CsTlTe [R3m] by r2SCAN+rVV10 → density 5.72 g/cm³, energy above competing phases 11 meV/atom, cohesive energy 2.66 eV/atom